| compound | case | method | remark | result |
|---|---|---|---|---|
| interstitial oxygen impurity at the film-substrate interface of GaAs on Ge(001) | areal density 1.55 × 10¹⁴ cm⁻² | hybrid DFT (HSE06) | a nearly equal site gives another shift | segregation energy (from the interior of Ge) -0.11 eV; segregation energy (from the interior of GaAs) -0.55 eV; partition energy (inside GaAs less inside Ge) 0.44 eV; shift of the band offsets (GaAs less Ge) 0.08 eV |
| Hg0.0625Cd0.9375S0.6875Te0.3125/ZnTe, coherently strained to (001)-oriented GaSb | - | HSE06+SOC | - | electron barrier from the first layer into the second 1.248 eV; hole barrier from the first layer into the second -0.496 eV; computed first layer's gap 1.207 eV; computed second layer's gap 1.959 eV |
| cubic NaBr(100)/cubic InP(100) | - | r2SCAN+rVV10 | - | work of separation 0.51 J/m²; shortest distance across 2.94 Å; interface dipole -1.03 eV |
| orthorhombic BiTi8O7(010)/hexagonal BeO(10-10) | - | r2SCAN+rVV10 | - | shortest distance across 2.44 Å; interface dipole 0.35 eV |